{"compound": "Sc₃BO₆", "space_group": "Cmc2₁, no. 36", "method": "HSE06 hybrid DFT", "V/N [Å^3/atom]": 10.1}
{"compound": "Mg₃WO₆", "space_group": "R3̄, no. 148", "method": "r2SCAN+U", "bulk modulus [GPa]": 146}
{"compound": "Ba2MgIn3", "space_group": "Cm", "method": "r2SCAN+rVV10", "V/N [Å^3/atom]": 32.4}
{"compound": "gamma-indium monoselenide", "space_group": "R3m, no. 160", "method": "r2SCAN+rVV10", "V/N [Å^3/atom]": 29.5}
{"compound": "Sr₂V₃O₉", "space_group": "Cc, no. 9", "method": "r2SCAN with the gap of HSE06, with independent particles", "extinction coefficient κ of the film at a wavelength of 365 nm": 0.01, "Re(ñ) of the film at 365 nm": 2.16}
{"compound": "Ca₄Ti₄O₁₁", "space_group": "P1, no. 1", "method": "Meep, on r2SCAN+U with the gap of HSE06", "WGP extinction ratio at 365 nm [dB]": 1.9, "transmission of the wire grid at 365 nm [%]": 91}
{"compound": "BiMg₂O₄(100) slab", "space_group": "Fd3̄m, no. 227", "method": "r2SCAN meta-GGA", "surface energy γ [J/m²]": 1.04}
{"compound": "Sc(OH)3", "space_group": "R-3", "method": "r2SCAN meta-GGA", "theoretical density [g/cm3]": 2.63, "decomposition energy (negative if stable) [meV per atom]": -5, "cohesive energy per atom [eV/atom]": 4.86, "lab value": "Sc(OH)3 (Im-3): density = 2.65 g/cm³"}
{"compound": "Sr₂Ta₅O₉", "space_group": "P4/mmm, no. 123", "method": "r2SCAN, from the optical spectrum", "ωp,intra [eV]": 3.18}
{"compound": "scandium metaphosphate", "space_group": "Cc, no. 9", "method": "r2SCAN meta-GGA", "calculated Kane energy parameter of the lowest vertical band-to-band transition [eV]": 0.03}
{"compound": "Ti₂Sn₃O₁₀", "space_group": "Cmm2, no. 35", "method": "r2SCAN+rVV10", "magnetization M [μB/atom]": 0.00}
{"compound": "Mg₃Cu₄Al₂", "space_group": "C2/m, no. 12", "method": "r2SCAN meta-GGA", "theoretical density [g/cm3]": 4.71, "decomposition energy (negative if stable) [meV per atom]": -3, "cohesive energy per atom [eV/atom]": 3.33, "D(EF) [per eV per atom]": 0.25}